[HSE06] Gd6NpO12 [R-3]: calculated least direct gap = 3.73 eV
[r2SCAN] Cu3NbTe2S2 [Cmm2]: electrons per atom (filled shells, Cu 3d) = 9.7, band centre from the valence band top (filled shells, Cu 3d) = -2.46 eV, electrons per atom (filled shells, Nb 4d) = 4.3, band centre from the valence band top (filled shells, Nb 4d) = -3.30 eV, electrons per atom (filled shells, Te 5s) = 1.8, band centre from the valence band top (filled shells, Te 5s) = -11.33 eV
[HSE06] KMnVBr6 [C2/c]: calculated band gap = 2.24 eV
[r2SCAN] Mg3In12Bi [P4/mmm]: electrons per atom (filled shells, In 5s) = 1.3, band centre from the Fermi level (filled shells, In 5s) = -4.81 eV, electrons per atom (filled shells, In 5p) = 2.0, band centre from the Fermi level (filled shells, In 5p) = -3.45 eV, electrons per atom (filled shells, Bi 6s) = 1.8, band centre from the Fermi level (filled shells, Bi 6s) = -10.66 eV